Mg3Zr4 (P63/m), (0001) surface, 12.4 Å film
functional: mBEEF
remark: doubtful: it includes the strain energy of another functional's geometry
surface energy per unit area: 1.26 J m-2

zinc(II) oxide (I4/m, #87), (110) surface, 17.4 Å film
functional: r²SCAN
surface energy per unit area: 0.58 J m-2

Hf2Nb3TiC6 (C2/m), (100) surface, 9.5 Å film
functional: GGA-PBEsol
surface energy per unit area: 3.72 J m-2

LaMoO4 (C2/c), (010) surface, 11.4 Å film
functional: HSE
remark: doubtful: it includes the strain energy of another functional's geometry
surface energy per unit area: 0.72 J m-2

RhPdBi4 (P4/mmm, #123), (101) surface, 11.6 Å film
functional: r2SCAN+SOC
remark: doubtful: it includes the strain energy of another functional's geometry
surface energy per unit area: 0.46 J m-2

ordered In0.2Al0.8P (I-4, #82), (100) surface, 8.8 Å film
functional: rMS-RPBEl
remark: doubtful: it includes the strain energy of another functional's geometry
surface energy per unit area: 1.49 J m-2

Sb4Se3Te3 (Immm), (010) surface, 9.1 Å film
functional: HSE
remark: doubtful: it includes the strain energy of another functional's geometry
surface energy per unit area: 0.10 J m-2

RbCuFCl2 (I4/mcm, #140), (100) surface, 14.6 Å film
functional: HSE12s
remark: doubtful: it includes the strain energy of another functional's geometry
surface energy per unit area: 0.17 J m-2

Rh2AgGa2 (P4/mbm), (100) surface, 7.1 Å film
functional: optPBE-vdW
remark: doubtful: it includes the strain energy of another functional's geometry
surface energy per unit area: 1.66 J m-2

MgNiSn2 (Cmmm, #65), (100) surface, 4.6 Å film
functional: DFT-LDA
remark: doubtful: it includes the strain energy of another functional's geometry
surface energy per unit area: 0.93 J m-2

Hf3CoGa3 (C2/m, #12), (001) surface, 12.4 Å film
functional: HSE
remark: doubtful: it includes the strain energy of another functional's geometry
surface energy per unit area: 2.10 J m-2

Sr2Cu (C2/m, #12), (010) surface, 8.6 Å film
functional: GGA-PBEsol
surface energy per unit area: 0.59 J m-2

Ga5N2P3 (Imm2), (100) surface, 7.1 Å film
functional: r2SCAN+D3(BJ)
surface energy per unit area: 0.97 J m-2

KGeF3 (P21/m), (100) surface, 13.5 Å film
functional: SOGGA
remark: doubtful: it includes the strain energy of another functional's geometry
surface energy per unit area: 0.13 J m-2

Co2PtNi4 (Imm2, #44), (010) surface, 8.7 Å film
functional: PET-OMat-S (machine-learned potential)
surface energy per unit area: 2.36 J m-2

ScTi2N2 (Immm, #71), (100) surface, 9.3 Å film
functional: vdW-DF2
remark: doubtful: it includes the strain energy of another functional's geometry
surface energy per unit area: 2.17 J m-2